When ordered AlSb0.5P0.5 [P-4m2] is calculated with B3LYP+SOC, the bulk modulus K is 64 GPa.